Al2NP (space group P3m1) by r2SCAN → unit-cell edge length a 3.463 Å, c-axis length 5.755 Å, volumetric mass density 2.749 g/cm^3, average nearest-neighbor distance ⟨dNN⟩ 2.022 Å, shortest interatomic distance d_min 1.893 Å
ordered Ga0.5Al0.5P (space group P-4m2), neutral vacant Ga site (Va_{Ga}), 32-atom cell, from the pure elements by MS2 (remark: doubtful: it includes the strain energy of another functional's geometry) → E_form 4.70 eV